DFT results

the product complex for the gas-phase ligand-exchange reaction InF3 + BBr3 → InBrF2 + BBr2F (singlet state) was studied in ωB97X-D3(BJ), where its B–F distance (bond formed in the reaction) equals 1.49 Å and its Mayer bond order of the B–F bond formed in the reaction equals 0.81.